Within DFT-r2SCAN, a (210)-oriented CaScRh₂ surface (Fm3̄m) is found to have a surface formation energy of 1.52 J m-2.
Ti₅Al₂C₄ (R3̄m) was studied in DFT-r2SCAN, where its magnetic moment per atom equals 0.00 μ_B/atom.
CsPt₂ (P6/mmm) was studied in DFT-PBE, where its magnetic moment per atom equals 0.27 μ_B/atom.
Within PET-MAD, by classical dynamics, KBa₂PdH₅ (I4/mcm) (element: H, temperature: 600, vacancies: 2) is found to have a log₁₀ Dtr of H (or upper bound) at 600 K for a vacancy fraction of 2% on its sublattice (universal-potential MD) of -6.19 cm²/s, a log σ_ion (or upper bound) for H from uMLIP MD at T = 600 K and 2% H-site vacancy concentration of -1.33 S/cm and an activation energy of hydrogen self-diffusion with 2% vacancies on the hydrogen sublattice from molecular dynamics with a universal machine-learning interatomic potential of 0.61 eV.